First-principles data

PBEsol ΔSCF on HSE06 geometries gives a Hf atom (bonded to 8 O at 2.05 to 2.49 Å; 5.9 Å into the amorphous HfO2 from the interface) in a stack of amorphous InGaZn₄O₇ capped with amorphous HfO₂ (remark: atoms' shifts narrowly missed their lab check; one small model of the interface; the frozen core made Hf's shifts 21% too large in test molecules) an E_B − ⟨E_B⟩ for Hf 4f (average taken inside the amorphous HfO₂) of -0.27 eV, an initial-state contribution to the Hf 4f core-level shift relative to the mean line inside the amorphous HfO₂ of -0.25 eV and a ΔBE(Hf 4f) from final-state screening (vs. a-HfO₂ interior average) of -0.02 eV.
LAK on r2SCAN geometries gives a Zn atom (neighbours O at 1.91, 2.01, 2.03 and 2.06 Å; nearest metal Zn at 2.74 Å; 5.19 Å from the defect) at an O vacancy (charge +1; the missing O was bonded to 4 Zn; nearest metals Zn at 1.6 Å, Zn at 2.1 Å, Zn at 2.7 Å, Zn at 2.7 Å and Ga at 3.2 Å) in amorphous Ga-Zn mixed oxide with a molar Ga-to-Zn ratio of 1:5 (remark: not checked against measurements; a learned potential made the glass; the isotropic part lacks core polarization; this form is never the stable one in HSE06) an isotropic ⁶⁷Zn hyperfine coupling constant of 10.0 MHz, a principal ⁶⁷Zn HFCC (smallest in magnitude) of 9.3 MHz, a ⁶⁷Zn hyperfine principal value (intermediate in magnitude) of 9.9 MHz and a largest-magnitude ⁶⁷Zn A-tensor principal component of 10.8 MHz.
RPBE on rescaled r2SCAN geometries predicts that a free-standing (001) nanofilm (thickness 0.78 nm) of molybdenum silicide MoSi₂ (No. 139) ([110] transport at 300 K, 6 atomic layers, two Si-terminated surfaces with an as-cut outer Si–Mo interlayer distance of 1.29 Å) (remark: not checked against measurements; very sensitive to the Fermi level) has a ballistic conductance normalised to width of 3.51 G₀/nm, a ballistic conductance normalised to cross-sectional area of 0.345 ×10¹⁵ S/m², a (G_bal/A)/(G_bal/A)_bulk of 2.98 and an electrical conductivity normalized to the bulk value for the same constant relaxation time of 2.29.
rev-vdW-DF2 gives a 6-atom Ag cluster on α-cristobalite SiO2(101) with 4.9 single silanols per nm² (lowest form found, unreacted with the surface) (remark: the same calculation in r2SCAN+rVV10 missed its lab check) an energy gain per atom on clustering of isolated adatoms (positive if clustering is favorable) of 1.39 eV, a reaction energy for cluster(N) → cluster(N−1) + isolated adatom, all adsorbed of 2.19 eV, a formation energy per atom relative to the bulk metal of 1.15 eV, an average energy per atom needed to remove all atoms of the cluster from the surface to vacuum as free atoms of 1.62 eV, a fragmentation energy into adsorbed clusters of 4 and 2 atoms of 1.56 eV and a fragmentation energy into adsorbed clusters of 3 and 3 atoms of 2.59 eV.